Simulation summary

tetragonal GaAl₄N₅ (I-4)
functional: r²SCAN
density ρ: 3.88 g/cm^3
E_hull (compound itself excluded from the hull): 20 meV/atom
cohesive energy (E_coh): 5.53 eV per atom

Hf3ZrSi2 (P-62m)
functional: r²SCAN
density ρ: 9.90 g/cm^3
E_hull (compound itself excluded from the hull): 50 meV/atom
cohesive energy (E_coh): 6.43 eV per atom
density of states at the Fermi energy: 0.36 per eV per atom

tetragonal Ta₂Nb₂W₃As₂ (I4/mmm)
functional: r²SCAN
density ρ: 13.50 g/cm^3
E_hull (compound itself excluded from the hull): 122 meV/atom
cohesive energy (E_coh): 6.79 eV per atom
density of states at the Fermi energy: 0.37 per eV per atom

tetragonal Y₅Os₄Ge₁₀ (P4/mbm)
functional: r²SCAN
density ρ: 8.75 g/cm^3
E_hull (compound itself excluded from the hull): 6 meV/atom
cohesive energy (E_coh): 5.43 eV per atom
density of states at the Fermi energy: 0.53 per eV per atom

rhombohedral Na₂Ti₃Cl₈ (R-3m)
functional: r2SCAN+U
density ρ: 2.46 g/cm^3
E_hull (compound itself excluded from the hull): 4 meV/atom

La2Mo3S12 (P-421m)
functional: r²SCAN
density ρ: 2.86 g/cm^3
E_hull (compound itself excluded from the hull): 344 meV/atom
cohesive energy (E_coh): 4.47 eV per atom

triclinic InNbF₈ (P1)
functional: r2SCAN+rVV10
density ρ: 4.07 g/cm^3
E_hull (compound itself excluded from the hull): 36 meV/atom
cohesive energy (E_coh): 4.74 eV per atom

cubic Cs₂B₁₂H₁₂ (Fm-3)
functional: r²SCAN
density ρ: 1.89 g/cm^3
E_hull (compound itself excluded from the hull): -182 meV/atom
cohesive energy (E_coh): 4.42 eV per atom

orthorhombic MgBe₂H₆ (Ibam)
functional: r²SCAN
density ρ: 0.93 g/cm^3
E_hull (compound itself excluded from the hull): 22 meV/atom
cohesive energy (E_coh): 2.72 eV per atom

monoclinic ScInAl₂O₆ (P2₁/m)
functional: r²SCAN
density ρ: 4.47 g/cm^3
E_hull (compound itself excluded from the hull): 35 meV/atom
cohesive energy (E_coh): 6.11 eV per atom

orthorhombic W₂Mo₂C₃ (Pmn2₁)
functional: r²SCAN
density ρ: 12.49 g/cm^3
E_hull (compound itself excluded from the hull): 108 meV/atom
cohesive energy (E_coh): 7.20 eV per atom
density of states at the Fermi energy: 0.44 per eV per atom

rhombohedral TiOsO₃ (R-3)
functional: r2SCAN+U+rVV10
density ρ: 9.10 g/cm^3
E_hull (compound itself excluded from the hull): 453 meV/atom